Simulation summary

crystal	system	theory	remark	result
SiO2 on Si0.75Ge0.25(001) pseudomorphic to Si	Si dangling bond (backed by two Si and one Ge, a model of the Pb1 centre) near the interface, 1.0 Å into the Si0.75Ge0.25 from interface 1, total charge 0, reaction: Si-H + H′2 → Si-H′ + HH′	HSE06	one path at one site in one model; this method missed its lab check	energy barrier from the initial state to the transition state 2.59 eV; reverse reaction barrier 2.74 eV; EFS − EIS -0.15 eV
gaseous cyclo[NHSiH2NHSiH2]	-	ωB97X-D3(BJ)	a structure keeps a stray imaginary mode	permanent dipole moment 0.00 D
gaseous AlH(NH3)	name: amminehydridoaluminium	ωB97X-D3(BJ)	-	aluminum–hydrogen distance (centre to ligand) 1.671 angstrom; d(Al–N) 2.232 angstrom; H–Al–N angle 82 degrees
perovskite KNbO3	(001) film at +1% biaxial strain, space group Amm2	HSE06 on r2SCAN+rVV10 geometries	not checked against measurements	calculated bandgap 3.40 eV